Computed values

GaAl3AsSb3 (Amm2, orthorhombic), at 2 GPa / HSE06 / maximum first-shell bond length around antimony: 2.646 Å / relative volume variation: -3.139 %